Q: What does DFT (r2SCAN) give for Cr1 Na4 O8 S1 (Amm2, no. 38) (remark: doubtful)?
A: The electron band mass is 4.31 m_0.

Task: estimate the DFT (PBEsol) result for Hf2 Si4 Ti1 Zr1 (Pm, no. 6) (at a (001) biaxial strain of +4.5%, indices referred to the ordered structure's axes).
Answer: a-axis length 5.407 Å, cell parameter along the b axis 3.895 Å and unit-cell parameter c 6.536 Å